## RbNaCeBr<sub>6</sub> in No. 163
r2SCAN+rVV10 shifted to the HSE06 gap results
RI (long-wavelength limit): 1.80
ε<sub>inf</sub>: 3.26
index of refraction n for 589 nm light: 1.92
static electronic birefringence: 0.002
birefringence at 589 nm: 0.002
optical absorption edge at 1 μm⁻¹ (direct transitions only): 2.83 eV